Simulation summary

Task: estimate the DFT (PBEsol) result for neutral O_{i} in Sn4Pt in C2/c, #15 (calculated in a cell of 30 atoms).
Answer: density of electronic states g(E) within roughly 0.4 eV on either side of the Fermi level 0.335 states/eV per atom